a slab model of the orthorhombic Pca21 Hf0.5Zr0.5O2 (100) surface (free-standing, 8 cation layers) (polar axis c, Hf and Zr in alternate planes, with 2 H2O taken up on each face per 26 Å² cell) was studied in one-shot HSE06 on r2SCAN+rVV10 orbitals and geometries (remark: not checked against measurements; sensitive to the arrangement of H), where its shift in bulk-based ionization potential from the bare-slab value (averaged over both surfaces) equals -1.65 eV.